DFT results

At the BEEF-vdW level, the (10-10) surface of NiAuIn2 (P-3m1) (3.6 Å film) shows a DOS within ~0.2 eV of EF of 0.560 states/eV per atom.
According to BEEF-vdW, a neutral Sn-on-Ti antisite in SnTi3H (Pm-3m) (35-atom supercell, referenced to the pure elements) (remark: doubtful: it includes the strain energy of another functional's geometry) has an E_f of 1.03 eV.